DFT results

## Ga2 N5 Sc2 Y1 [R3m, rhombohedral]
GGA-PBEsol results
atomic volume: 11 A^3/atom

## ordered Na0.75Li0.25S [P-6m2, hexagonal], -3% strain along the [0001] axis, no transverse cell relaxation
HSE06@PBE results
calculated band-gap energy: 2.4 eV